Computed values

Compound	Case	Theory	Remark	Result
CHCCH* → CHC* + CH* on Rh(211)	-	r²SCAN+rVV10//rev-vdW-DF2	not checked against measurements; the slab's lower magnetic state isn't used	reaction energy for separately adsorbed reactants and products -0.85 eV
the reaction SiH3SiH2SiH2* → SiH2SiH2* + SiH3* on Si-terminated NbSi2(10-12)	-	rev-vdW-DF2	not checked against measurements; an adsorbate has partly split	reaction energy for separately adsorbed reactants and products -0.83 eV
scission of surface-bound CH3C into surface-bound CH3 and a carbon adatom on Co(0001)	-	optB88-vdW//rev-vdW-DF2	not checked against measurements	reaction energy for separately adsorbed reactants and products 0.80 eV
a-SiO2 with 4.1 Si-CH3 groups/nm²	etch step (*O)3Si(CH3) + H2O(g) → (*O)2Si(CH3)(OH) + *OH (H2O breaking the Si-O back bond), at the Si atom initially coordinated to three O at 1.61, 1.64 and 1.66 Å and one C at 1.84 Å, breaking the 1.66 Å bond, 1.45 nm² supercell	HSE06-D3(BJ)//r²SCAN+rVV10	not checked against measurements; may include the release of crowding strain; one patch of a glass that a learned potential made; one site of one small amorphous model	energy of reaction (infinitely separated reactants to product) -1.06 eV
bare (110) face of molybdenum	reaction [C5H14NSi]* + InMe3 → Me* + [C5H14NSi]InMe2* (InMe3 = trimethylindium) at a full inhibitor layer of (dimethylamino)trimethylsilane (bound by SiMe3(NMe2) → SiC5H14N* + ½ H2; 2.0 per nm²), cell footprint 1.54 nm²	rev-vdW-DF2//r²SCAN+rVV10	not checked against measurements	ΔEr for forming the adsorbed products from the non-interacting reactants 0.30 eV
SiClCH2CHCH2* → CH2CHCH2* + SiCl* over Ni-terminated δ-Ni2Si (100) (b < a < c)	-	r²SCAN+rVV10//rev-vdW-DF2	not checked against measurements	reaction energy for separately adsorbed reactants and products 0.29 eV
a-Si3N4 with an areal density of 4.3 per nm² for NH2 and 4.3 per nm² for NH	reaction C2H3O2* + H2O → AcOH + OH* at a full inhibitor layer of acetic acid (bound by AcOH + NH2* → C2H3O2* + NH3; 4.3 per nm²), cell footprint 1.16 nm²	r²SCAN+rVV10	this method missed its lab check on layers' densities and losses; its edge-sharing tetrahedra may be unusually reactive; one patch of a glass that a learned potential made; the slab has a lower form	ΔEr for forming the adsorbed products from the non-interacting reactants -0.94 eV; reaction energy from the separated reactants to the separated products -0.06 eV; gaseous product desorption energy 0.88 eV
CHNH2* → CNH2* + H* on Al/Ir-terminated IrAl(110)	-	RPBE//rev-vdW-DF2	not checked against measurements	reaction energy for separately adsorbed reactants and products -0.26 eV
dissociation of Cl from adsorbed SiCl2OC(CH3)(CHC(CH3)(O)), leaving SiClOC(CH3)(CHC(CH3)(O))* with Cl* also adsorbed, on the Co/Si-terminated (100) facet of CoSi	-	r²SCAN+rVV10//rev-vdW-DF2	not checked against measurements; the slab's lower magnetic state isn't used	reaction energy for separately adsorbed reactants and products 0.18 eV
hydrogen-terminated Si(001)-2×1 surface	reaction H* + H* → H2(g) (recombinative desorption) at facing atoms of two dimer rows (Ge-H and Ge-H), cell cross-section 2.36 nm² parallel to the surface	HSE06-D3(BJ)//r²SCAN+rVV10	not checked against measurements; the path was followed in a higher electronic state	E_rxn, adsorbed final state, no desorption 1.74 eV; ΔE_des of the gaseous product 0.07 eV
Ru(0001) at a terrace loading of 8.9 F/nm²	etch step *RuF4 + *F → RuF5(g) (the Ru is an adatom, and takes F from the terrace), simulation cell with a 1.01 nm² cross-section parallel to the surface	r²SCAN+rVV10	not checked against measurements; its electronic state is in doubt	ΔEr to the lowest-energy adsorbed product found -0.17 eV
a-Al2O3 (7.2 OH nm⁻²) with adsorbed Mo(C6H6) formed from Mo(C6H6)2 by release of C6H6	reaction Mo(C6H6)* + H2 → MoH(C6H6)* + H* (with that H on an atom that held the fragment), cell footprint 1.11 nm²	HSE06-D3(BJ)//r²SCAN+rVV10	not checked against measurements; one patch of a glass that a learned potential made; the precursor's own reaction is doubtful; the slab has a lower form	reaction energy with the products still adsorbed and the surface annealed, referenced to the separated reactants 0.65 eV
a-HfO2 slab with 6.7 surface OH per nm²	reaction C4H12NSi* + H2O → C4H13NOSi + H* at a full inhibitor layer of bis(dimethylamino)dimethylsilane (bound by SiMe2(NMe2)2 + H* → SiC4H12N* + C2H7N; 1.7 per nm²), cell footprint 1.19 nm²	r²SCAN+rVV10	this method missed its lab check on layers' densities and losses; one patch of a glass that a learned potential made	ΔEr for forming the adsorbed products from the non-interacting reactants 0.31 eV; reaction energy from the separated reactants to the separated products 1.00 eV; gaseous product desorption energy 0.68 eV
H–O bond scission of OH* to H* + O* over the Al termination of θ-CuAl2(001)	-	optB88-vdW//rev-vdW-DF2	not checked against measurements	reaction energy for separately adsorbed reactants and products -0.86 eV
the reaction CHNH* → CH* + NH* on Al-terminated RuAl(100)	-	r²SCAN+rVV10//rev-vdW-DF2	not checked against measurements	reaction energy for separately adsorbed reactants and products 0.40 eV
bare (110) face of tungsten	reaction Ru(EtCp)2 → C14H17Ru* + H* (by C-H scission; Ru(EtCp)2 = bis(ethylcyclopentadienyl)ruthenium) at a full inhibitor layer of bis(dimethylamino)dimethylsilane (bound by SiMe2(NMe2)2 → SiC4H12N* + C2H6N*; 1.3 per nm²), cell footprint 1.48 nm²	r²SCAN+rVV10	not checked against measurements; the inhibitors move aside, over an unknown barrier	ΔEr for forming the adsorbed products from the non-interacting reactants -0.47 eV